Relaxed structures from a DFT study of Mg on Al's site at the Al core of the 30° Shockley partial in AlP (F-43m)

They can include metastable forms and reference structures, such as a clean host or a free molecule. Learned potentials proposed many of the starting structures, and made any amorphous part.

The defect in the dipole's cell (Al287MgP288, charge -1), relaxed in r2SCAN:
576
Lattice="20.7067 -18.9869 0.9243 19.6401 18.9869 -0.847 0 0 15.4947" pbc="T T T"
P 12.077 9.083 -0.364
Al 27.736 9.868 -0.306
P 16.599 5.926 -0.199
P 23.319 5.912 -0.172
Al 18.842 6.705 -0.169
Al 25.549 6.697 -0.227
P 18.816 9.075 -0.182
P 25.514 9.067 -0.23
Al 14.325 9.867 -0.247
Al 21.053 9.859 -0.178
P 14.348 12.242 -0.224
Al 16.596 13.03 -0.15
Al 23.286 13.016 -0.173
Al 23.389 3.541 -0.117
Al 16.666 3.56 -0.134
P 21.055 12.23 -0.143
P 16.661 15.401 -0.063
P 23.309 15.386 -0.099
Al 14.694 0.403 0.038
Al 21.279 0.382 0.026
Al 18.91 16.208 -0.042
P 12.531 -0.444 0.127
Al 25.946 -2.764 0.215
Al 12.556 -2.82 0.273
P 28.297 -6.705 0.369
Al 10.359 -6.081 0.448
P 30.562 -3.472 0.36
Al 30.54 -5.868 0.457
P 10.395 -3.755 0.453
P 8.099 -6.762 0.571
Al 5.883 -2.797 0.682
Al 32.831 -2.721 0.792
P 5.935 -0.416 0.815
Al 3.777 0.422 0.92
P 39.811 -0.406 1.025
Al 37.59 0.398 1.088
P 33.006 -0.366 1.177
P 4.094 2.771 1.157
Al 6.365 3.552 1.224
P 6.426 5.922 1.324
Al 33.315 3.616 1.416
P 33.352 5.979 1.455
Al 8.684 6.688 1.498
Al 10.95 9.901 1.549
P 9.255 -0.594 1.613
P 11.031 2.714 1.609
P 31.087 2.921 1.569
P 13.217 5.919 1.648
Al 28.883 6.757 1.597
P 28.862 9.118 1.613
Al 13.27 3.548 1.722
P 26.671 5.924 1.704
Al 15.464 6.708 1.726
P 15.451 9.08 1.702
Al 24.402 9.854 1.716
P 24.397 12.224 1.747
P 29.005 -0.419 1.848
P 17.794 2.764 1.823
P 24.51 2.755 1.824
Al 20.033 3.545 1.834
Al 26.732 3.549 1.758
P 19.965 5.915 1.775
Al 22.201 6.7 1.764
P 22.17 9.07 1.755
Al 17.695 9.865 1.754
P 17.71 12.237 1.788
Al 19.949 13.028 1.804
Al 24.646 0.384 1.934
P 20.003 15.4 1.888
Al 22.239 16.205 1.865
P 15.719 -0.399 2.027
P 22.421 -0.409 1.966
Al 11.359 0.385 1.982
Al 17.941 0.398 1.978
P 18.094 -16.215 2.128
Al 20.328 -15.412 2.092
P 20.325 -3.56 2.102
Al 15.852 -2.771 2.133
Al 22.562 -2.779 2.108
P 20.394 -13.042 2.169
Al 22.638 -12.255 2.176
Al 15.942 -12.235 2.227
P 15.94 -9.867 2.249
P 22.658 -9.883 2.186
Al 18.179 -9.089 2.212
Al 24.902 -9.101 2.245
P 18.152 -6.716 2.189
P 24.892 -6.725 2.217
Al 20.391 -5.934 2.177
P 13.632 -3.571 2.23
P 27.095 -3.56 2.191
Al 29.334 -2.734 2.227
Al 31.064 0.645 2.169
Al 13.677 -5.945 2.269
Al 27.134 -5.932 2.284
Al 9.226 -2.899 2.304
P 29.425 -9.911 2.375
Al 11.462 -9.111 2.373
P 11.453 -6.747 2.408
P 31.671 -6.696 2.424
Al 6.983 -5.981 2.518
Al 33.929 -5.935 2.627
P 6.999 -3.616 2.57
Al 7.244 0.396 2.624
P 33.984 -3.564 2.712
Al 36.252 -2.779 2.805
P 2.75 -0.408 2.87
Al 0.537 0.405 2.925
P 36.467 -0.413 3.002
Al 34.246 0.367 3.101
P 7.545 2.716 3.147
P 34.393 2.758 3.318
Al 32.237 6.744 3.411
Al 9.824 3.463 3.481
Al 30.031 3.678 3.541
P 9.821 5.857 3.464
P 29.989 6.028 3.528
P 12.07 9.081 3.512
Al 12.063 6.694 3.564
Al 25.554 6.71 3.644
P 25.524 9.08 3.642
Al 14.318 9.871 3.628
Al 27.75 9.882 3.564
P 14.406 2.754 3.697
P 27.853 2.757 3.686
Al 16.656 3.544 3.744
P 16.594 5.915 3.676
P 23.325 5.918 3.699
Al 18.838 6.701 3.706
P 18.818 9.073 3.692
Al 21.056 9.862 3.696
P 14.339 12.247 3.653
P 21.067 12.236 3.73
Al 16.588 13.031 3.727
Al 23.302 13.028 3.7
Al 27.962 0.369 3.82
P 21.163 2.758 3.778
Al 23.389 3.547 3.753
P 16.644 15.402 3.818
P 23.358 15.405 3.772
Al 18.891 16.205 3.835
P 19.082 -0.393 3.905
P 25.739 -0.408 3.901
Al 14.539 0.392 3.933
Al 21.303 0.389 3.891
P 21.434 -16.212 4.022
Al 23.686 -15.424 4.023
Al 19.2 -2.76 4.026
P 12.278 -0.41 4.048
Al 16.976 -15.419 4.08
P 23.763 -13.066 4.103
P 17.041 -13.043 4.149
Al 19.279 -12.245 4.119
P 19.292 -9.874 4.145
Al 21.549 -9.105 4.133
P 21.508 -6.722 4.12
Al 17.039 -5.938 4.133
Al 23.749 -5.943 4.146
P 16.978 -3.564 4.063
P 23.697 -3.567 4.065
Al 25.936 -2.771 4.098
Al 26.002 -12.254 4.174
P 26.065 -9.879 4.18
Al 14.812 -9.094 4.191
P 14.805 -6.725 4.187
P 28.302 -6.698 4.243
P 30.575 -3.46 4.228
Al 12.494 -2.777 4.152
P 12.587 -9.886 4.278
Al 28.3 -9.088 4.287
Al 10.308 -5.921 4.33
Al 30.544 -5.861 4.329
P 10.258 -3.512 4.342
P 8.094 -6.737 4.444
Al 5.958 -2.792 4.551
P 6.229 -0.417 4.641
Al 32.866 -2.75 4.654
Al 3.961 0.396 4.769
Al 31.126 0.644 4.762
P 39.75 -0.408 4.911
Al 37.534 0.399 4.978
P 4.121 2.761 5.029
P 33.194 -0.429 5.069
Al 6.38 3.545 5.082
P 6.429 5.919 5.188
Al 33.336 3.62 5.281
P 33.355 5.98 5.33
Al 8.682 6.689 5.366
Al 10.942 9.902 5.425
P 10.985 2.684 5.509
P 31.127 2.9 5.454
P 13.204 5.9 5.525
Al 28.879 6.766 5.479
P 28.863 9.124 5.489
Al 13.245 3.523 5.605
Al 26.725 3.555 5.609
P 19.967 5.915 5.648
P 26.668 5.929 5.574
Al 15.455 6.698 5.598
Al 22.203 6.698 5.637
P 15.447 9.072 5.573
P 22.17 9.068 5.629
Al 17.692 9.861 5.625
Al 24.402 9.85 5.59
P 24.392 12.219 5.626
P 17.801 2.762 5.695
P 24.504 2.76 5.694
Al 20.037 3.545 5.707
P 17.711 12.233 5.658
Al 19.951 13.027 5.673
Al 22.243 16.21 5.723
P 15.738 -0.406 5.838
P 22.403 -0.405 5.849
P 29.184 -0.355 5.752
Al 17.955 0.395 5.823
Al 24.62 0.389 5.819
P 20.007 15.4 5.751
P 18.08 -16.217 6.002
Al 20.316 -15.404 5.966
P 20.391 -13.039 6.046
Al 22.642 -12.24 6.029
P 22.712 -9.912 5.99
P 20.315 -3.536 5.969
Al 15.856 -2.777 5.99
Al 22.558 -2.774 5.986
Al 15.942 -12.232 6.102
P 15.916 -9.865 6.114
Al 18.156 -9.099 6.095
Al 24.901 -9.103 6.098
P 18.155 -6.717 6.067
P 24.899 -6.717 6.094
Al 13.683 -5.953 6.126
Al 20.392 -5.907 6.059
P 13.637 -3.581 6.062
P 27.122 -3.537 6.061
Al 29.365 -2.698 6.099
Al 11.236 0.374 6.066
Al 11.466 -9.116 6.218
P 11.457 -6.753 6.213
Al 27.138 -5.918 6.156
P 29.415 -9.909 6.252
P 31.667 -6.695 6.298
Al 6.978 -5.992 6.404
Al 9.197 -2.894 6.405
Al 33.924 -5.934 6.511
P 6.976 -3.631 6.483
P 33.972 -3.562 6.61
Al 36.239 -2.773 6.69
P 2.773 -0.401 6.672
Al 7.119 0.419 6.714
Al 0.554 0.409 6.753
P 36.428 -0.405 6.916
Al 34.204 0.41 7.037
P 7.505 2.754 7.043
P 9.206 -0.584 7.083
P 34.388 2.777 7.203
P 9.812 5.871 7.339
Al 32.233 6.756 7.284
Al 9.8 3.483 7.369
Al 30.011 3.637 7.391
P 29.997 5.999 7.393
Al 12.059 6.697 7.436
P 12.069 9.083 7.383
Al 27.741 9.868 7.441
P 27.826 2.786 7.55
P 16.6 5.924 7.548
Al 25.551 6.698 7.521
P 25.518 9.068 7.518
Al 14.32 9.867 7.5
P 14.347 12.241 7.524
Al 27.992 0.422 7.637
P 14.43 2.758 7.566
Al 23.39 3.543 7.63
Al 16.667 3.557 7.613
P 23.321 5.914 7.575
Al 18.842 6.704 7.579
P 18.816 9.074 7.565
Al 21.054 9.859 7.569
P 21.055 12.23 7.604
Al 16.595 13.03 7.597
Al 23.286 13.017 7.574
P 23.309 15.387 7.648
P 25.774 -0.385 7.748
P 21.16 2.756 7.656
P 16.661 15.401 7.685
Al 18.91 16.207 7.705
P 19.05 -0.395 7.792
Al 14.695 0.402 7.785
Al 21.28 0.385 7.773
P 21.44 -16.21 7.886
Al 23.687 -15.405 7.892
P 16.963 -3.559 7.94
P 23.725 -3.534 7.935
Al 19.194 -2.766 7.907
P 12.532 -0.446 7.874
Al 16.973 -15.428 7.959
P 17.025 -13.065 8.024
P 23.751 -13.041 7.98
Al 25.998 -12.259 8.045
Al 19.25 -12.244 7.988
P 19.188 -9.914 8.015
Mg 21.532 -9.09 8.015
P 21.514 -6.605 7.985
Al 17.033 -5.936 8.002
Al 23.743 -5.909 8.01
Al 12.559 -2.822 8.02
Al 25.957 -2.746 7.963
P 26.035 -9.883 8.064
Al 14.815 -9.09 8.072
P 14.793 -6.717 8.066
P 28.295 -6.705 8.116
P 30.562 -3.473 8.107
P 12.577 -9.861 8.157
Al 28.277 -9.095 8.165
Al 10.362 -6.082 8.196
Al 30.536 -5.868 8.204
P 10.397 -3.755 8.2
P 8.101 -6.762 8.318
Al 5.883 -2.795 8.429
Al 32.83 -2.724 8.541
P 5.934 -0.413 8.562
Al 3.776 0.429 8.669
P 39.811 -0.407 8.772
Al 37.59 0.397 8.836
P 33.004 -0.37 8.927
P 4.089 2.78 8.909
Al 6.361 3.556 8.973
P 6.42 5.926 9.072
Al 33.313 3.614 9.163
P 33.347 5.976 9.203
Al 8.678 6.69 9.246
P 31.085 2.919 9.318
Al 28.884 6.758 9.345
Al 10.942 9.9 9.298
P 9.255 -0.594 9.36
P 11.03 2.714 9.355
P 13.216 5.919 9.394
P 15.45 9.079 9.448
P 28.866 9.118 9.362
Al 13.269 3.548 9.468
Al 26.734 3.552 9.506
P 19.966 5.916 9.523
P 26.673 5.926 9.452
Al 15.463 6.707 9.472
Al 22.201 6.7 9.512
P 22.171 9.07 9.502
Al 17.694 9.865 9.5
Al 24.403 9.854 9.463
P 17.71 12.237 9.535
P 24.397 12.224 9.494
P 29.006 -0.419 9.596
P 17.795 2.763 9.572
P 24.512 2.759 9.572
Al 20.033 3.546 9.582
Al 19.949 13.028 9.551
P 20.002 15.4 9.635
Al 22.238 16.205 9.612
P 22.423 -0.402 9.714
Al 11.36 0.385 9.728
Al 17.942 0.397 9.728
Al 24.648 0.389 9.681
Al 20.327 -15.405 9.838
Al 22.561 -2.773 9.85
P 15.72 -0.399 9.775
P 18.095 -16.218 9.875
P 20.396 -13.04 9.909
Al 22.648 -12.249 9.946
Al 18.155 -9.1 9.94
P 18.157 -6.718 9.936
Al 20.394 -5.907 9.904
P 27.099 -3.558 9.938
P 20.318 -3.534 9.864
Al 15.855 -2.771 9.879
Al 31.064 0.644 9.918
Al 15.936 -12.236 9.97
P 15.915 -9.868 10.011
P 22.716 -9.92 10.038
Al 24.904 -9.11 10.014
P 24.892 -6.726 9.957
Al 13.68 -5.947 10.016
Al 27.128 -5.932 10.029
P 13.635 -3.573 9.978
Al 29.336 -2.733 9.975
P 29.413 -9.909 10.127
Al 11.467 -9.111 10.125
Al 9.226 -2.899 10.051
P 11.455 -6.747 10.157
P 31.669 -6.696 10.171
Al 6.983 -5.982 10.265
P 7 -3.617 10.316
Al 33.928 -5.936 10.375
Al 7.244 0.396 10.371
P 33.984 -3.565 10.461
Al 36.251 -2.78 10.553
P 2.75 -0.408 10.617
Al 0.537 0.405 10.672
P 36.467 -0.414 10.75
Al 34.245 0.366 10.849
P 7.545 2.716 10.893
P 34.393 2.757 11.065
Al 9.825 3.463 11.228
P 9.821 5.857 11.21
Al 32.237 6.745 11.16
Al 30.032 3.678 11.289
P 29.99 6.028 11.277
Al 12.064 6.694 11.31
P 12.07 9.081 11.257
Al 27.75 9.882 11.312
P 14.406 2.754 11.444
P 27.853 2.757 11.434
P 16.594 5.915 11.422
P 23.325 5.918 11.447
Al 25.555 6.71 11.392
P 18.818 9.073 11.438
P 25.524 9.08 11.39
Al 14.318 9.87 11.374
Al 21.056 9.862 11.443
P 14.339 12.247 11.4
Al 23.302 13.028 11.446
P 21.162 2.759 11.527
Al 16.655 3.545 11.491
Al 23.389 3.547 11.501
Al 18.838 6.701 11.453
P 21.067 12.236 11.477
Al 16.588 13.03 11.474
P 23.358 15.405 11.519
P 25.739 -0.408 11.648
Al 21.303 0.389 11.639
Al 27.962 0.368 11.566
P 16.644 15.402 11.566
Al 18.891 16.205 11.582
P 19.081 -0.391 11.663
Al 14.539 0.392 11.679
P 21.434 -16.213 11.768
Al 16.976 -15.419 11.823
Al 23.686 -15.426 11.787
P 16.978 -3.563 11.814
P 23.697 -3.568 11.809
Al 19.2 -2.759 11.786
Al 25.936 -2.771 11.842
P 12.278 -0.41 11.794
P 23.763 -13.069 11.877
P 17.042 -13.043 11.893
Al 26.002 -12.256 11.929
Al 19.279 -12.245 11.851
P 19.292 -9.874 11.881
Al 21.55 -9.106 11.886
P 14.806 -6.724 11.939
P 21.509 -6.723 11.857
Al 17.04 -5.937 11.868
Al 23.75 -5.944 11.878
Al 12.494 -2.777 11.898
P 12.589 -9.885 12.036
P 26.064 -9.88 11.955
Al 14.814 -9.093 11.952
P 28.302 -6.699 11.989
P 30.576 -3.46 11.977
Al 28.3 -9.089 12.05
Al 10.308 -5.921 12.077
Al 30.544 -5.861 12.076
P 10.258 -3.512 12.089
P 8.095 -6.738 12.191
Al 5.959 -2.794 12.297
Al 32.866 -2.748 12.403
P 6.231 -0.42 12.388
Al 3.963 0.388 12.518
Al 31.126 0.644 12.511
P 39.749 -0.408 12.658
Al 37.534 0.401 12.725
P 33.195 -0.427 12.818
P 4.128 2.75 12.781
Al 6.385 3.54 12.831
P 6.435 5.914 12.937
Al 33.339 3.621 13.028
P 33.36 5.983 13.079
Al 8.688 6.687 13.115
P 31.129 2.901 13.203
Al 28.878 6.765 13.228
P 28.861 9.123 13.239
Al 10.95 9.902 13.174
P 10.986 2.684 13.255
P 13.205 5.9 13.272
P 26.667 5.927 13.322
Al 15.455 6.698 13.345
P 15.448 9.072 13.319
Al 24.401 9.85 13.337
P 17.799 2.765 13.444
P 24.502 2.756 13.442
Al 13.246 3.523 13.352
Al 26.723 3.553 13.357
P 19.967 5.915 13.396
Al 22.202 6.698 13.384
P 22.169 9.068 13.376
Al 17.693 9.861 13.372
P 17.711 12.233 13.405
P 24.392 12.218 13.373
Al 19.951 13.027 13.42
P 29.183 -0.356 13.499
Al 20.037 3.546 13.455
P 20.007 15.399 13.498
Al 22.243 16.206 13.47
P 15.737 -0.405 13.587
P 22.401 -0.411 13.597
Al 17.953 0.399 13.574
Al 24.617 0.384 13.565
P 18.08 -16.213 13.749
Al 20.317 -15.41 13.711
P 20.322 -3.561 13.731
Al 15.853 -2.775 13.736
Al 22.557 -2.78 13.728
P 20.39 -13.04 13.786
Al 15.948 -12.232 13.844
Al 22.634 -12.247 13.797
P 22.659 -9.876 13.84
Al 18.181 -9.088 13.821
P 18.151 -6.715 13.814
P 24.9 -6.716 13.835
Al 20.39 -5.936 13.787
P 13.634 -3.58 13.811
P 27.119 -3.539 13.808
Al 29.363 -2.698 13.847
Al 11.236 0.374 13.813
P 15.942 -9.864 13.877
Al 24.905 -9.094 13.867
Al 13.681 -5.951 13.873
Al 27.145 -5.918 13.902
P 29.425 -9.912 14.005
Al 11.462 -9.115 13.969
P 11.456 -6.753 13.962
P 31.669 -6.695 14.046
Al 6.978 -5.993 14.151
P 6.976 -3.632 14.23
Al 9.197 -2.895 14.152
Al 33.925 -5.933 14.259
P 33.973 -3.561 14.357
Al 36.239 -2.772 14.437
P 2.772 -0.405 14.419
Al 0.554 0.406 14.5
Al 7.119 0.416 14.461
P 36.429 -0.403 14.663
P 9.207 -0.586 14.831
Al 34.208 0.417 14.784
P 7.509 2.749 14.791
P 34.398 2.788 14.95
Al 32.234 6.756 15.031
Al 9.803 3.481 15.117
Al 30.009 3.634 15.139
P 9.817 5.869 15.087
P 29.998 5.998 15.141
Al 12.063 6.697 15.184
P 14.429 2.758 15.314
P 27.824 2.78 15.297
Al 27.985 0.414 15.384
P 21.159 2.753 15.403
P 19.05 -0.401 15.539
P 25.766 -0.4 15.495
P 21.44 -16.211 15.633
Al 23.69 -15.417 15.638
Al 16.984 -15.413 15.707
P 23.759 -13.049 15.727
Al 19.28 -12.247 15.734
P 21.514 -6.717 15.736
Al 17.027 -5.933 15.749
P 16.96 -3.558 15.688
P 23.706 -3.563 15.682
Al 19.192 -2.772 15.654
P 17.045 -13.039 15.771
Al 26.009 -12.267 15.792
P 19.291 -9.875 15.761
P 26.043 -9.888 15.813
Al 14.819 -9.088 15.82
Al 21.534 -9.092 15.758
P 14.791 -6.715 15.814
Al 23.757 -5.937 15.759
P 12.58 -9.861 15.905
Al 28.289 -9.094 15.914
